First-principles data

transition-state theory on rev-vdW-DF2//r2SCAN+rVV10 gives the reaction O-Hf(C5H5)(NMe2)2* + H2O2 → O-Hf(C5H5)(NMe2)(OOH)* + HNMe2 (co-reactant's ligand exchange; following O-H* + HfCp(NMe2)3 → O-Hf(C5H5)(NMe2)2* + HNMe2; the grafted Hf is bonded to one O of the surface) on α-cristobalite SiO2(101) with 4.9 single silanols per nm² (1.63 nm² cell) (remark: r2SCAN+rVV10 missed its lab check on barriers; a barrierless path may exist) a log10 of the gas-surface reaction rate in s⁻¹ per free site at a reactant gas pressure of 1 Torr and 100 °C of 4.9, a log10 of the gas-surface reaction rate in s⁻¹ per free site at a reactant gas pressure of 1 Torr and 200 °C of 3.9, a log10 of the gas-surface reaction rate in s⁻¹ per free site at a reactant gas pressure of 1 Torr and 300 °C of 3.3, a log10 of the gas-surface reaction rate in s⁻¹ per free site at a reactant gas pressure of 1 Torr and 400 °C of 2.8, a log10 of the surface reaction rate constant in s⁻¹, starting from the adsorbed state, at 100 °C of 8.0 and a log10 of the surface reaction rate constant in s⁻¹, starting from the adsorbed state, at 200 °C of 8.9.

transition-state theory on rev-vdW-DF2//r2SCAN+rVV10 gives the etch step (*Si)Si(OH)3 + HF(g) → *SiH + SiF(OH)3(g) (HF breaking the last Si-Si back bond; once the site has reacted with 2 H2O) on Si(111), with one H on each top Si atom (1.15 nm² cell) (remark: r2SCAN+rVV10 missed its lab check on barriers) a log10 of the rate of passing over the activation barrier in s⁻¹ per available site, gas reactant at 1 Torr, 25 °C of -14.8, a log10 of the rate of passing over the activation barrier in s⁻¹ per available site, gas reactant at 1 Torr, 250 °C of -7.5, a log10 of the rate of passing over the activation barrier in s⁻¹ per available site, gas reactant at 1 Torr, 600 °C of -3.5, a log10 of the surface reaction rate constant in s⁻¹ at 25 °C, from the adsorbed state of -12.5, a log10 of the surface reaction rate constant in s⁻¹ at 250 °C, from the adsorbed state of -1.9 and a log10 of the surface reaction rate constant in s⁻¹ at 600 °C, from the adsorbed state of 3.8.